* AgBiF4 (Pmn21): DFT-LDA volume 13.3 Å³ per atom
* TaGe2 (P6_222): RPA@r²SCAN formation energy -0.24 eV per atom
* HfFeHg4 (F-43m): SevenNet-l3i5 (machine-learned potential) (remark: without LO-TO splitting) highest zone-center phonon 185 cm⁻¹
* BeCAs2 (I-42d): LAK volume 15.7 Å³ per atom
* TiPt3S3Te4Se (Cm): DFT-LDA density of states within about 0.4 eV of the Fermi level 0.295 states/eV per atom
* Ti3WAl2 (P4/mmm): revTPSS formation energy -0.30 eV per atom
* Fe8Ag (I4/mmm), -2.4% biaxial strain in the (001) plane: DFT (PBEsol) magnetic moment 2.16 μB per atom
* Si2Ge (P63/mmc): PET-OMat-S (machine-learned potential) formation energy 0.55 eV per atom
* LaGdBiO2 (P4/mmm): MACE-MPA-0 (machine-learned potential) bulk modulus 59 GPa
* Sr4Hf3O10 (I4/mmm), pressure: 5 GPa: r2SCAN meta-GGA electron effective mass 0.50 electron masses
* BaCoZn3 (Pm-3m): OFR2 volume 20.6 Å³ per atom
* RbKNaAgF6 (F-43m): DFT (PBEsol) density of states within about 0.2 eV of the Fermi level 0.899 states/eV per atom
* HfMoSeTe3 (P-6m2): HSEsol density of states within about 0.4 eV of the Fermi level 0.213 states/eV per atom
* MgHg5S2Te4 (P3m1): PBEsol+D3 theoretical band gap 0.00 eV
* Pd2NiSn (P4/mmm): HSEsol lowest optical phonon at the zone centre (negative if imaginary) 114.0 cm⁻¹
* Hf6SnBi2 (P-62m), uniaxially strained by +3% along [0001]: r²SCAN+D3(BJ) theoretical band gap 0.00 eV
* Nb5Pt (C2/m): DFT (PBEsol) elastic Debye temperature 323.8 K
* SnMoSSe3 (Pm): PBEsol+DMFT largest lasting moment of a d shell in the paramagnet 0.376 μB, largest instantaneous moment of a d shell 1.871 μB, mass enhancement of the quasiparticles 1.222
* ZrTiGe2O8 (I-4), under biaxial strain of -1.2% in the (001) plane: HSE06 hybrid DFT theoretical smallest direct gap 4.569 eV, energy relative to the unstrained cell 4.605 meV/atom, mean in-plane stress, positive in tension -6.285 GPa
* Mo5S6 (P-31c): r2SCAN meta-GGA volume 15.5 Å³ per atom
* LiMgLa2Ru2Si4 (C222): r2SCAN meta-GGA lattice constant a 5.948 Å, lattice constant b 10.42 Å, lattice constant c 5.946 Å, density 5.618 g/cm³, mean distance to the nearest neighbour 2.604 Å, shortest distance from Mg to its first shell of neighbours 2.542 Å
* VZrS2Se2 (P-3m1), pressure: 2 GPa: DFT-LDA magnetic moment 0.12 μB per atom
* ZrSiC2 (P-4m2): MS2 (remark: doubtful: it includes the strain energy of another functional's geometry) formation energy 0.11 eV per atom
* HgScAu (Cmcm): r2SCAN meta-GGA density of states within about 0.4 eV of the Fermi level 0.520 states/eV per atom, energy relative to the P-62m structure -29.74 meV/atom
* Sr4SSe3 (P4/mmm): r²SCAN-L (remark: doubtful) electron effective mass 0.42 electron masses
* Fe5Co3B8 (Cm): WC (remark: doubtful: the average over energy may be far from the value at the Fermi level itself, and can even change the other way) density of states within about 0.4 eV of the Fermi level 0.688 states/eV per atom
* AgGa2S3Br (Cm), on the lattice of AgGa2S3I: r2SCAN meta-GGA shear modulus (Hill average) 16.25 GPa, Young's modulus (Hill average) 41.67 GPa, Poisson's ratio (Hill average) 0.282, longitudinal speed of sound in a polycrystal 3.626 km/s, transverse speed of sound in a polycrystal 1.999 km/s
* Mg2Y2Rh4SnSi3 (P-1), P-1 site ordering, fraction of unlike pairs = 42%: MACE-MPA-0 (machine-learned potential) volume 17.8 Å³ per atom
* Ni12AlP3 (P4/mmm), pressure: 3 GPa: r²SCAN+rVV10 volume 10.2 Å³ per atom
* Si2C3 (Imma): PET-OMAD-S (machine-learned potential) (remark: doubtful: it includes the strain energy of another functional's geometry) formation energy 0.44 eV per atom
* Al5InNP3As2 (Pm): HSE06 hybrid DFT formation energy -0.54 eV per atom
* Sr2GaSiP (P2_1/m): r2SCAN meta-GGA density 3.578 g/cm³, mean distance to the nearest neighbour 2.592 Å, lattice constant a 7.490 Å, lattice constant b 4.212 Å, lattice constant c 9.393 Å, β of the conventional cell 107.7 °